{"compound": "TlSe-type GaInTe2", "system": "external pressure of 2 GPa", "method": "HSE06", "calculated band gap E_g [eV]": 0.00}
{"compound": "ZrIn2Al", "space_group": "I-4m2", "method": "LDA", "average volume per atom [Å³/atom]": 19.9}
{"compound": "S2Se4Sn2Te", "space_group": "C2, #5", "method": "r2SCAN+D3(BJ)", "average volume per atom [Å³/atom]": 25.9}
{"compound": "C6NbSi5", "space_group": "P3m1, #156", "method": "PBEsol+DMFT", "largest lasting magnetic moment of any d shell in the paramagnetic regime [μ_B]": 0.162, "max. d-shell μ_inst [μ_B]": 1.634, "m*/m_band": 1.080}
{"compound": "Mo2SSe3Te2W", "space_group": "Cm, #8", "method": "r2SCAN+rVV10", "mean separation ⟨d⟩ between selenium and its 3 closest neighbors [Å]": 2.532, "mean separation ⟨d⟩ between tellurium and its 3 closest neighbors [Å]": 2.712}
{"compound": "CaNi4O8", "space_group": "R-3m, #166", "system": "(0001) biaxial strain, ε_∥ = +1.5%, ε_⊥ = 0", "method": "optB86b-vdW+U", "magnetic moment [μ_B/atom]": 0.15}
{"compound": "Cs2SbTe4Y", "space_group": "P2/m, #10", "method": "PBEsol", "average volume per atom [Å³/atom]": 38.1}
{"compound": "HfNb3S8", "space_group": "C2/m", "method": "rVV10", "formation enthalpy [eV per atom]": -1.26}
{"compound": "NbAsP", "space_group": "C2/m", "method": "WC", "average volume per atom [Å³/atom]": 17.1}
{"compound": "Ag2GaIn", "space_group": "P4/mmm, #123", "method": "PBEsol", "calculated band gap E_g [eV]": 0.00}
{"compound": "BeLiP", "space_group": "P6_3/mmc, #194", "method": "AM05", "calculated E_g^dir [eV]": 1.953}
{"compound": "alpha-bismuth(III) selenide", "system": "-4.5% strain along the [0001] axis, no transverse cell relaxation", "method": "r2SCAN+D3(BJ)", "lowest zone-center optical phonon frequency (negative if imaginary) [1/cm]": 44.21}
{"compound": "ZnRuAs", "space_group": "P-62m", "method": "HSE06", "remark": "doubtful: it includes the strain energy of another functional's geometry", "formation enthalpy [eV per atom]": -0.15}
{"compound": "SnSi3", "space_group": "R3m", "system": "on the lattice of GeSi3", "method": "LDA", "DOS near E_F (about ±0.2 eV) [states/eV per atom]": 0.101}
{"compound": "HfZr3C4", "space_group": "I4/mmm", "method": "PET-OMAD-S (machine-learned potential)", "lowest zone-center optical phonon frequency (negative if imaginary) [1/cm]": 161.2}
{"compound": "Al5As4Bi3In2", "space_group": "R3m, #160", "method": "LDA", "calculated band gap E_g [eV]": 0.00}
{"compound": "CN2TaTi2", "space_group": "Cm, #8", "method": "PET-OMat-S (machine-learned potential)", "B_0 [GPa]": 254}
{"compound": "PbSnO3", "space_group": "R3m", "method": "r²SCAN", "D_calc [g/cm^3]": 8.986, "mean nearest-neighbour (NN) spacing [Å]": 2.113, "lattice constant a [Å]": 5.789, "average of the 6 shortest interatomic distances from the Sn site [Å]": 2.062, "lab value": "PbSnO3 (phase not stated): density = 8.1 g/cm³"}
{"compound": "Co2CuTi3", "space_group": "P4/mmm, #123", "system": "+1.5% (001) biaxial strain", "method": "r²SCAN", "relative change in the (001) interplanar spacing [%]": -1.562}
{"compound": "Ag2FH2Rb", "space_group": "I4/mmm, #139", "system": "using the RbK2H2F cell parameters", "method": "PBEsol", "lowest zone-center optical phonon frequency (negative if imaginary) [1/cm]": -550.8, "one-third of the trace of the high-frequency dielectric tensor": 5.962, "mean long-wavelength refractive index": 2.442, "extraordinary minus ordinary refractive index": -1.048}
{"compound": "AgOY", "space_group": "P4/nmm, #129", "method": "HSE06", "remark": "without LO-TO splitting", "top zone-centre optical mode [1/cm]": 542}
{"compound": "vanadium diselenide", "space_group": "R3m, #160", "system": "external pressure of 4 GPa", "method": "r2SCAN+D3(BJ)", "magnetic moment [μ_B/atom]": 0.32}
{"compound": "AgCa2F6Li", "space_group": "R3, #146", "method": "PET-MAD-S 1.6 (machine-learned potential)", "formation enthalpy [eV per atom]": -3.33}
{"compound": "AgCu5", "space_group": "P-62m, #189", "method": "HSE06", "DOS near E_F (about ±0.2 eV) [states/eV per atom]": 0.258}